Simulation summary

formula  system  functional  remark  smallest bonded Mg–C distance [Å]  longest Mg–C bond length [Å]  minimum Mg–O bond distance to the substrate [Å]  max. Mg-O bond length (adsorbate-substrate) [Å]  perpendicular height above the outermost heavy atom of the adsorbate-free substrate [Å]
pristine am-InGaZnO4 surface  Mg atom (bonded to 2 C, and to 2 O of the surface) of intact adsorbed MgCp2, surface concentration Γ = 0.86 nm⁻²  r²SCAN+rVV10  one small patch, and a learned potential made the glass; partly dissociated, with a bond stretched by over 18%; at best metastable, as a reacted form is lower  2.28  2.40  1.93  1.99  0.2
(110) surface of molybdenum with a 2×1 superstructure of oxygen in threefold hollows at half-monolayer coverage  Mg atom (bonded to 6 C, and to 2 O of the surface) of intact adsorbed MgCp2, surface concentration Γ = 0.89 nm⁻²  r²SCAN+rVV10  partly dissociated, with a bond stretched by over 18%  2.34  2.48  2.05  2.08  1.7